Calculated properties

Q: What does RPBE//rev-vdW-DF2 give for the reaction Si2Cl6* → SiCl2SiCl3* + Cl* on Si-terminated tetragonal MoSi2(112) precovered with 4.8 Br per nm² (1.24 nm² cell) (remark: the surface itself rearranges; the layer rearranges into a higher form than its reference, and a lower one may exist; the saddle is mainly another motion than the bond's breaking; the reactant is unbound in this method, so this means little)?
A: The ETS − EIS, with the adsorbed reactant as initial state is 3.32 eV.

Task: estimate the r²SCAN result for heavily doped InGaZnO₄ (R3m) in which 1.4×10²¹ lead atoms per cm³ replace 11.1% of the indium atoms (crystalline, Ga and Zn in distinct layers, ordered neutral dopants, lattice constants fixed at pristine r2SCAN values, SOC neglected) (remark: not checked against measurements; its carriers are neither clearly free nor bound).
Answer: doping-induced valence band edge shift (aligned at the host cores) 0.006 eV, VBM spectral weight 99 %, Pb-projected weight of the valence-band edge 0.0 % and exchange splitting of the valence band maximum (minority minus majority spin) 0.007 eV

Task: estimate the r2SCAN+rVV10 result for one Br atom on free-standing graphene with a divacancy whose 4 rim atoms are replaced by N and O in turn (at the transition state for permeation) (remark: bonds of the sheet break open).
Answer: distance to the membrane center plane 0.31 Å, Bader effective charge of Br 0.20 e, magnetic moment in the PAW sphere of Br 0.00 μB, closest Br···C contact distance between guest and sheet 1.87 Å, largest atomic shift in the 2D host lattice 3.28 Å and sheet deformation energy 4.67 eV

Task: estimate the HSE result for Ge_Se in ordered Mg₀.₁₂₅Zn₀.₈₇₅Se [F4̄3m] (ordered alloy, 16e site, 4 Zn neighbours at a mean 2.47 Å, pure elements as reservoirs) (remark: not checked against measurements).
Answer: E_form at the VBM (q = -1) 5.61 eV and E_form at the VBM (q = -2) 7.76 eV

Task: estimate the TASK result for interstitial O near the interface of SiO2 on Si0.75Ge0.25(001) strained to Si (7.0 Å into the Si0.75Ge0.25 from interface 2, bonded to 2 Si at charge 0) (remark: one site in one model; shallow levels aren't counted).
Answer: thermodynamically stable charge state for all Fermi levels in the Si₀.₇₅Ge₀.₂₅ gap 0.00 e

Task: estimate the r2SCAN+rVV10 result for the reaction Ge-O-H* + Zr(NMe2)4 → Ge-O-Zr(NMe2)3* + HNMe2 (next cycle's ligand exchange; following O-H* + GeCl4 → O-GeCl3* + HCl and then O-GeCl3* + H2O → O-GeCl2(OH)* + HCl and then O-GeCl2(OH)* + H2O → O-GeCl(OH)2* + HCl and then O-GeCl(OH)2* + H2O → O-Ge(OH)3* + HCl; the grafted Ge is bonded to one O of the surface) on α-cristobalite SiO2(101) with 4.9 single silanols per nm² (1.63 nm² cell) (remark: this method missed its lab check on barriers; no saddle was found; the barrier from the intact adsorbed state is unknown).
Answer: forward energy barrier from the beginning of the minimum-energy path 0.00 eV and largest energy rise from any state to any later state along the reaction coordinate, including product desorption 0.62 eV

Q: What does ωB97X-D3(BJ) give for the reactant complex of the gas-phase ligand exchange Ru(Me-amd)2(CO)2 + AlCl3 → Ru(Me-amd)Cl(CO)2 + Al(Me-amd)Cl2 (singlet; Me-amd: N,N'-dimethylacetamidinate)?
A: The r(Al–N) for the bond made in the reaction is 1.94 Å and the Al-N Mayer bond order (bond formed by the reaction) is 0.66.

Q: What does RPBE + defect scattering theory give for C at a vacancy of Au near Au on Al's site in AuAl [P21/m] (replacing one 2e Al atom whose nearest neighbor is Au at 2.61 Å, cell with β = 92°) (remark: not checked against measurements; may depend on the cell's size)?
A: The direction-averaged residual resistivity per atomic percent in the dilute limit is 33.0 μΩ cm per at.%.

Q: What does r²SCAN give for a Zn atom (bonded to 3 O; to 4 O without the defect; 2.07 Å from the defect) at an O vacancy (charge 0; the missing O was bonded to 1 Ga and 2 Zn; nearest metals Ga at 1.5 Å, Zn at 1.5 Å, Zn at 2.1 Å, Ga at 3.2 Å and Zn at 3.4 Å) in a-Ga-Zn-O (cation ratio Ga:Zn = 1:2) (remark: not checked against measurements; a learned potential made the glass; with the core hole its sign may differ)?
A: The Zn 1s BE shift (initial state only) vs. mean Zn BE of the defect-free film is 1.01 eV and the Zn 1s BE shift (initial state only, same atom, defective minus pristine) is 0.84 eV.

Q: What does PBEsol ΔSCF on r2SCAN+rVV10 geometries give for a C atom (bonded to 2 H and 2 C) of intact adsorbed (3-aminopropyl)triethoxysilane on monoclinic ZrO₂(1̄11) hydroxylated to 4.5 bridged OH groups/nm² (surface coverage 0.75 nm⁻²) (remark: its lab check passed, but had no case like this; a bond of the surface opens)?
A: The C 1s BE (vs. E_vac of the adsorbate-free surface, one-point calibration to experiment) is 290.16 eV.

Task: estimate the LAK on r2SCAN geometries result for an O atom (bonded to 3 Ga; 3.42 Å from the defect) at an O vacancy (charge +2; the missing O was bonded to 3 Ga; nearest metals Ga at 2.3 Å, Ga at 2.3 Å, Ga at 2.5 Å, Ga at 3.1 Å and Ga at 3.1 Å) in amorphous Ga₂O₃ (a-Ga₂O₃) (remark: such values missed their lab check; a learned potential made the glass).
Answer: ¹⁷O C_Q 5.61 MHz

Task: estimate the TASK on r2SCAN geometries result for Ia-3 In₂O₃ with 4.8×10²⁰ H atoms/cm³ occupying 1.04% of the O positions (periodic dopants in charge state q = 0, undoped lattice parameters from r2SCAN, w/o SOC) (remark: not checked against measurements).
Answer: Fermi level position with respect to the conduction band edge (EF − Ec) 0.707 eV

Q: What does LAK on r2SCAN geometries give for MgZnO₂ (Pmc2₁) containing 6.6×10²⁰ cm⁻³ In dopants on Mg sites (In occupancy of 3.12% of the Mg sites) (ordered alloy, periodic dopants in charge state q = 0, undoped lattice parameters from r2SCAN, w/o SOC) (remark: not checked against measurements)?
A: The penetration of the Fermi level into the rigid conduction band of the undoped host filled with as many electrons is 0.740 eV and the rigid-band DOS at EF of the host at the same n-type carrier concentration is 1.6e+21 per eV per cm³.

Q: What does r2SCAN+rVV10 on rescaled rev-vdW-DF2 geometries give for the Pd_Si defect in the topmost plane of the Si-terminated (111) surface of NiSi₂ (remark: the same calculation in rev-vdW-DF2 missed its lab check on pure metals)?
A: The substitutional energy of Pd at the Si site (μ_Pd and μ_Si from the pure solids) is 0.65 eV and the E_segr from a like site at 4.6 Å depth to this site (negative if exothermic) is 1.08 eV.

Q: What does LAK on r2SCAN geometries give for an O atom (bonded to 4 Zn; 3.99 Å from the defect) at an O vacancy (charge +2; the missing O was bonded to 2 Ga and 1 Zn; nearest metals Ga at 1.9 Å, Zn at 2.2 Å, Zn at 3.3 Å, Zn at 3.5 Å and Zn at 3.5 Å) in a-Ga-Zn-O (cation ratio Ga:Zn = 1:5) (remark: such values missed their lab check; a learned potential made the glass; includes a lasting rearrangement of the glass)?
A: The ¹⁷O C_Q is 2.69 MHz.

Task: estimate the r²SCAN result for an O atom (bonded to 1 Ga and 3 Zn; 3.04 Å from the defect) at interstitial H (charge -1; as a hydroxyl; nearest metals Zn at 2.5 Å, Ga at 2.5 Å, Zn at 2.5 Å, Ga at 2.7 Å and Zn at 3.0 Å) in amorphous In-Ga-Zn oxide (In:Ga:Zn = 1:3:6) (remark: not checked against measurements; a learned potential made the glass; metals trap two of the electrons, and in HSE06 such forms are almost never as stable as charge +1; includes a lasting rearrangement of the glass; without the cell's charged background, about 0.2 eV higher per unit of positive charge; with the core hole its sign may differ).
Answer: O 1s BE shift (initial state only) vs. mean O BE of the defect-free film 0.57 eV and O 1s BE shift (initial state only, same atom, defective minus pristine) 0.07 eV

Q: What does r2SCAN+rVV10//rev-vdW-DF2 give for the reaction Rh(CH2CHCHCH2)(Cp)* → Rh(Cp)* + CH2CHCHCH2* on Rh(111) precovered with 10.2 O per nm² (surface cell area 1.57 nm²) (remark: the same calculation in rev-vdW-DF2 missed its lab check on clean surfaces' barriers; an adsorbate's ring lies on the surface, and has nearly left its metal; DFT didn't follow the whole path; the slab's lower magnetic state isn't used)?
A: The ETS − EIS, with the adsorbed reactant as initial state is 1.70 eV.

Q: What does HSE give for Al on Hf's site next to W on Hf's site in HfZrO4 [Pc] (polar orthorhombic phase, Hf and Zr in alternate (001) planes, charge -2, spin 3/2, about C1 symmetry, nucleus: O with 1 Zr at 2.11 Å, 1 W at 2.13 Å and 1 Hf at 2.14 Å, 2.13 Å from the atom with the most spin) (remark: the sign means little, as η is near 1)?
A: The oxygen-17 quadrupole coupling constant (QCC) is -2.12 MHz and the EFG asymmetry (Vxx − Vyy)/Vzz is 0.97.

Task: estimate the r2SCAN molecular dynamics result for the recoil ejection of Al from the surface of AlN (0001) bearing three F atoms for each four Al atoms of the top layer (one trajectory following a 18.23 eV push of Al directly away from the surface along its normal, 3 Al-N and 2 Al-F bonds holding it, 1.69 Å beneath the uppermost atom, 1.00 nm² cell at 0 K).
Answer: Al kinetic energy perpendicular to the surface at 41.78 fs 5.97 eV, Al kinetic energy perpendicular to the surface at 48.82 fs 4.92 eV, Al kinetic energy perpendicular to the surface at 58.16 fs 3.80 eV, Al kinetic energy perpendicular to the surface at 68.61 fs 2.97 eV and Al kinetic energy perpendicular to the surface at 80 fs 2.61 eV

Q: What does r2SCAN molecular dynamics give for the recoil ejection of WO from the surface of W(110) + 0.5 ML O (3-fold hollow, 2×1) (outward-normal kick to the whole WO group incl. shared ligands, 10 W-W and 2 O-W bonds to the surface, W 1.20 Å below the highest atom, 1.13 nm² cell, 0 K, single trajectory at 10.74 eV recoil, departing fragment = kicked atoms plus ligands still attached, minus any that broke away)?
A: The peak force opposing the fragment's departure is 4.87 eV/Å and the elevation gain of the outgoing fragment where the pull-back force peaks is 0.52 Å.

Task: estimate the HSE result for O interstitial in the interfacial region of amorphous Al₂O₃ on the (2̄01) surface of β-Ga₂O₃ (4.2 Å into the β-Ga2O3 from interface 1, bonded to 2 O at charge +2, bonded to 3 Ga at charge -2) (remark: one site in one model; its depth differs with its charge; this method missed its lab check).
Answer: Fermi-level position of the +2/+1 charge-state crossover above the β-Ga₂O₃ VBM 0.70 eV, transition level below conduction band of β-Ga2O3 (+2/+1) 3.50 eV, (+2/+1) charge transition level above the VBM of amorphous Al₂O₃ 0.01 eV, E_CBM(a-Al₂O₃) − ε(+2/+1) 5.43 eV, Fermi-level position of the +1/0 charge-state crossover above the β-Ga₂O₃ VBM 1.44 eV and transition level below conduction band of β-Ga2O3 (+1/0) 2.76 eV

Task: estimate the HSE06 ΔSCF on r2SCAN+rVV10 geometries result for a surface O atom (bonded to 2 H and Hf; donating an H bond to Cl, donating an H bond to O; 0.1 Å below the adsorbate-free surface's top heavy atom) beside intact adsorbed SiCl2 on amorphous HfO2 with 6.7 OH per nm² (coverage 0.84 per nm²) (remark: its lab check passed, but had no case like this; one small patch, and a learned potential made the glass; a bond of the surface opens).
Answer: O 1s BE (vs. E_vac of the adsorbate-free surface, one-point calibration to experiment) 537.83 eV and O 1s core-level shift with respect to the substrate line 3.48 eV

Q: What does GGA-PBEsol give for Ag at the coincidence interface of Mo(110) with bcc Ta(110) (one solute atom per 0.63 nm², matched at 9:8 surface cells, rotated by 19.5°, Ta strained by 1.1% and 1.1%) (remark: not checked against measurements; an idealized interface, with no sites tried inside the Ta; an atom of the conductor has entered the other material)?
A: The segregation energy at the most stable site, relative to a substitutional site in bulk Mo (negative = favorable segregation) is -0.56 eV.

Q: What does PBEsol on r2SCAN geometries give for Mn_Ta in N₆Ta₅ [P6₃/mcm] (lowest-energy inequivalent site) (remark: not checked against measurements; a structure wasn't relaxed in its final electronic state; the lone guest isn't fully relaxed)?
A: The Mn impurity formation energy, referenced to bulk Mn and bulk Ta is 1.46 eV.

Q: What does RPBE//rev-vdW-DF2 give for the reaction Hf(CH3)* → Hf* + CH3* on Si-terminated HfSi(210) (axes b < c < a)?
A: The ETS − EIS, with the adsorbed reactant as initial state is 1.41 eV.

Q: What does r2SCAN ΔSCF on HSE06 geometries give for an N atom (bonded to 4 Si at 1.73 to 1.93 Å; 5.0 Å from the defect's centre; 5.5 Å into the amorphous Si3N4 from the interface at the metal face (0001) of Al0.25Ga0.75N) at an N vacancy (charge +3; 3.7 Å into the amorphous Si3N4 from the interface at the N face (000-1) of Al0.25Ga0.75N) in a stack of polar-oriented Al₀.₂₅Ga₀.₇₅N with Si₃N₄ overlayers (remark: atoms' shifts narrowly missed their lab check; one small model of the interface; includes a wider rearrangement of the stack; atoms move off their sites; a bond of the stack has broken; includes this model's interface dipole)?
A: The EB(N 1s) − ⟨EB⟩(N 1s inside defect-free Al₀.₂₅Ga₀.₇₅N) is 2.94 eV.

Q: What does RPBE on rescaled r2SCAN geometries give for a freestanding 5.12-nm-thick (111)-oriented thin film of Ir [Fm3̄m] (23-layer slab)?
A: The density of states at the Fermi level is 1.03 states/(eV atom).

Task: estimate the r²SCAN result for an O atom (bonded to 3 In and 1 Ga; 3.99 Å from the defect) at interstitial H (charge +1; as a hydroxyl; nearest metals In at 2.3 Å, In at 2.5 Å, In at 2.8 Å, In at 2.8 Å and In at 2.8 Å) in a-In-Ga-O (cation ratio In:Ga = 2:1) (remark: such values missed their lab check; a learned potential made the glass).
Answer: ¹⁷O C_Q -1.96 MHz and electric-field-gradient (EFG) asymmetry η 0.53

Task: estimate the harmonic transition-state theory on r2SCAN+rVV10//rev-vdW-DF2 result for surface SiH₃N(CH₃)₂ splitting into N(CH₃)₂ and SiH₃, all adsorbed, on Ni/Si-terminated NiSi(111) precovered with 1.3 iPr-amd per nm² (1.54 nm² cell, iPr-amd: N,N'-diisopropylacetamidinate) (remark: the same calculation in rev-vdW-DF2 missed its lab check on clean surfaces' barriers; only an estimate, as no saddle converged; may be too fast, as any rise to the separated fragments isn't counted).
Answer: log10 of the reactive sticking coefficient at 300 °C, neglecting site blocking by the layer -0.3

Task: estimate the r²SCAN result for an O atom (bonded to 1 Ga and 3 Zn; 3.16 Å from the defect) at an O vacancy (charge 0; the missing O was bonded to 2 Ga and 1 Zn; nearest metals Ga at 1.6 Å, Zn at 1.7 Å, Ga at 2.8 Å, Zn at 3.0 Å and Ga at 3.2 Å) in amorphous Ga-Zn oxide (Ga:Zn = 1:1) (remark: such values missed their lab check; a learned potential made the glass; the sign means little, as η is near 1).
Answer: ¹⁷O C_Q 3.33 MHz and electric-field-gradient (EFG) asymmetry η 0.92

Q: What does optB88-vdW//rev-vdW-DF2 give for the reaction AlH3(N(CH3)3)* → AlH2(N(CH3)3)* + H* on Al-terminated γ-TiAl(110) precovered with 8.8 CH3 per nm² (surface cell area 1.37 nm²) (remark: the same calculation in rev-vdW-DF2 missed its lab check on clean surfaces' barriers; the surface itself rearranges; counts from the reactant's rearranged layer; the search may have missed a lower arrangement of the layer; may include a further rebuilding of the surface; the layer is metastable)?
A: The transition-state energy relative to the gas-phase reactant is -0.69 eV and the coverage-induced shift of the transition-state energy from its clean-surface value, both relative to the gas phase is 0.85 eV.

Task: estimate the LC-ωPBE-D3(BJ)/SMD//B3LYP-D4 result for HF₂⁻-induced Si-H bond rupture in the SiH₂(GeH₃)-H cluster of SiGe, with NH₄⁺, in water (3 extra explicit H2O, [preassociated etchant] = 1 M, associative mechanism) (remark: this method missed its lab check; the change with temperature is unreliable).
Answer: base-10 logarithm of the per-bond Eyring rate in s⁻¹ at 80 °C and a pre-associated etchant concentration of 1 mol L⁻¹ -0.2